DFT results

crystal; symmetry; system; method; remark; ΔE_sub [eV]
calcium tin oxide (CaSn2O4); Imma, #74; Sb-for-Sn substitution (Sb_{Sn}) (6-fold site), 1/8 substitution; DFT (LDA); doubtful: it includes the strain energy of another functional's geometry; 1.9